We ran r2SCAN+rVV10 on rev-vdW-DF2 geometries on an ordered monolayer of the carboxylic acid C7HF5O2 (R-COOH → RCOO* + ½ H2, R = pentafluorophenyl) on bare Ir(111) substrate (2.62 molecules per nm², 1 per cell) (remark: not checked against measurements) and found that its Φ_bare is 5.64 eV.

We ran r2SCAN+rVV10 on the band of the antisymmetric C-H stretch of CH3 bonded to Al (6 modes per cell) at the reacting site after the step O-SiMe3* + [AlMe2(OiPr)]2 → O-Al2Me3(OiPr)2* + SiMe4 (earlier: SiMe3(NMe2) binds at O-H and loses NMe2 as HNMe2) on (101) surface of α-cristobalite SiO2 with 4.9 Q³ silanols/nm² (1.6 nm² cell) (remark: not checked against measurements; the product may have lower forms) and found that its out-of-plane IR intensity per cell is 16 km/mol.

We ran ωB97M-V//r2SCAN+rVV10 on the ligand transfer F* + Ga(NMe2)3 → NMe2* + GaF(NMe2)2, which hands NMe2 to the added Al atom (originally bonded to 5 F) on α-AlF3(01-12) carrying one AlF3 adspecies (1.92 nm² cell) (remark: not checked against measurements) and found that its initial-state adsorption energy E_ads (negative values indicate binding) is -2.34 eV, its reaction energy before product desorption, relative to the separated reactants is -2.24 eV and its ΔE_rxn (separated reactants → separated products, lowest-energy surface configuration found) is -0.42 eV.

We ran r2SCAN meta-GGA on a hydroxyl's H at an O vacancy holding two H (charge +2) in amorphous In-Zn oxide (In:Zn = 2:1) (remark: such values missed their lab check, which had only other elements; a learned potential made the glass; some sites include a lasting rearrangement of the glass) and found that its ²H C_Q magnitude (mean of 8 sites) is 0.248 MHz, its smallest ²H NMR quadrupolar coupling magnitude C_Q in a set of 8 sites is 0.139 MHz, its ²H nuclear quadrupole coupling constant C_Q (absolute value, maximum over 8 sites) is 0.304 MHz and its 1σ scatter of absolute ²H C_Q values over 8 sites is 0.054 MHz.